Computed values

| formula | case | method | remark | result |
|---|---|---|---|---|
| O vacancy in the near-interface region of SiO₂ on strained Si₀.₇₅Ge₀.₂₅(110) (matched to Si) | 2-coordinated site (all Si) in amorphous SiO₂, 4.3 Å away from interface 1 | HSE06 | one site in one model; one charge is only metastable; this method missed its lab check | Fermi level position above the Si₀.₇₅Ge₀.₂₅ VBM where the stable charge state changes between +2 and +1 -0.54 eV; E_CBM(Si₀.₇₅Ge₀.₂₅) − ε(+2/+1) 1.44 eV; thermodynamic charge-state transition energy (+2/+1) measured from the valence band top of amorphous SiO₂ 3.28 eV; EC − Et (+2/+1, a-SiO₂) 4.20 eV; Fermi level position above the Si₀.₇₅Ge₀.₂₅ VBM where the stable charge state changes between +2 and 0 -1.60 eV; E_CBM(Si₀.₇₅Ge₀.₂₅) − ε(+2/0) 2.50 eV |
| atomic carbon adsorbed on rhodium (211) with carbon preadsorbed at 5.6 atoms/nm² | surface cell area 1.07 nm² | rev-vdW-DF2 | the layer has a lower arrangement that the search missed | shortest C–Rh bond length between adsorbate and surface 1.95 Å |